According to DFT-r2SCAN, Co migration by the interstitial mechanism in CaF2 in Fm-3m (path: the lowest for long-range travel, charge +1) (remark: not checked against measurements) has a migration barrier of 1.81 eV and a migration volume (positive if pressure raises the barrier) of 14.3 Å³.